DFT results

Crystal  Space group  Case  Method  net spin within the atom's Voronoi cell [electrons]
monoclinic HfO<sub>2</sub>  P2<sub>1</sub>/c  Tc at the Hf position, charge +2, spin 1/2, about C1 symmetry, nucleus: Tc with 7 O at 1.82 to 2.27 Å, part of the defect and with the most spin  PBEsol on HSE06 geometries  0.706